When the band of the Si-O stretch of OH bonded to Si (mixed with the motion of the slab's own bonds; bend of OH bonded to Si; the higher in wavenumber of 2 such; 2 modes per cell) at the reacting site before the step O-H* + O-SiMe2(NMe2)* → (O)2SiMe2* + HNMe2 (earlier: SiMe2(NMe2)2 binds at O-H and loses NMe2 as HNMe2) on amorphous SiO2 with 4.1 OH per nm² (1.5 nm² cell) is calculated with DFT (PBEsol) (remark: one small patch, and a learned potential made the glass), the average interatomic distance in the bonds that stretch is 1.606 Å. When the band of the Mo-Cl stretch of Cl bonded to Mo (mixed with the motion of the slab's own bonds; one mode per cell) at the reacting site after the step Si-H* + MoO2Cl2 → Si-MoO2Cl* + HCl on fully H-covered Si(110) surface (one terminal H per first-layer Si) (lateral cell size 1.3 nm²) is calculated with r2SCAN+rVV10 (remark: the product may have lower forms), the average interatomic distance in the bonds that stretch is 2.261 Å, the longitudinal interatomic force constant (Cartesian IFC) of the bond is 16.0 eV/Å² and the relative contribution of the named vibration to the band is 42 %.